{"compound": "rhombohedral GaSc3N4", "space_group": "R-3m, rhombohedral", "method": "PBEsol", "lowest zone-center optical phonon frequency (negative if imaginary) [cm-1]": 106.0, "κ_l,avg (300 K) [W/mK]": 10.31, "phonon thermal conductivity perpendicular to the c-axis at 300 K [W/mK]": 12.72, "κ_L along the c axis at 300 K [W/mK]": 5.478, "average κ_L at 300 K (isotopically pure) [W/mK]": 10.34}
{"compound": "B6O", "space_group": "R-3m", "method": "PET-OMat-S+D3(BJ) (machine-learned potential)", "κ_l,avg (300 K) [W/mK]": 229.7, "phonon thermal conductivity perpendicular to the c-axis at 300 K [W/mK]": 240.9, "κ_L along the c axis at 300 K [W/mK]": 207.2, "average κ_L at 300 K (isotopically pure) [W/mK]": 268.6}
{"compound": "TiRuNiAl", "space_group": "P4mm", "method": "PBEsol", "Debye temperature from elastic constants [K]": 509.9}
{"compound": "cubic Ag3Rh", "space_group": "Pm-3m, cubic", "method": "PBEsol", "atomic volume [Å³/atom]": 16}